Calculated properties

Task: estimate the WC result for trigonal ordered Sn0.25Si0.75 in P-3m1 (at 1.5 GPa).
Answer: calculated band gap 0.00 eV

Task: estimate the HSE06 result for orthorhombic BiSbOS2 in Ima2 (at the lattice parameters of YBiOS2).
Answer: calculated band gap 1.37 eV

Q: What does evGW0@r2SCAN give for cubic TiAuAl in F-43m (at the lattice parameters of HfAuAl)?
A: The calculated band gap is 0.77 eV.

Task: estimate the B3LYP result for trigonal AlSeCl in P3m1.
Answer: calculated band gap 5.04 eV